{"compound": "rutile (titanium(IV) oxide)", "system": "(100)-oriented surface, 9.3 Å thick", "method": "MACE-MPA-0+D3(BJ) (machine-learned potential)", "surface energy [J/m²]": 1.02, "experiment": "TiO2 (rutile, P42/mnm): mean surface energy = 2.2 J/m² (calorimetry)"}
{"compound": "BeZn2S3", "space_group": "P3m1", "system": "(11-20) surface, 7.3 Å film", "method": "LDA", "remark": "doubtful: it includes the strain energy of another functional's geometry", "surface energy [J/m²]": 0.62}
{"compound": "Co2Cu intermetallic", "space_group": "P-3m1", "system": "(10-10)-oriented surface, 10.7 Å thick", "method": "MACE-MPA-0 (machine-learned potential)", "surface energy [J/m²]": 2.21}
{"compound": "B19 MoIr", "space_group": "Pmma", "system": "(110) surface, 10.6 Å film", "method": "LDA", "remark": "doubtful: it includes the strain energy of another functional's geometry", "surface energy [J/m²]": 3.61}